single Au adatom at a close-packed step of V(110) | r2SCAN+rVV10 (remark: this method missed its lab check on metal adatoms) | adsorption energy at the step foot, relative to the free atom (negative = bound): -4.727 eV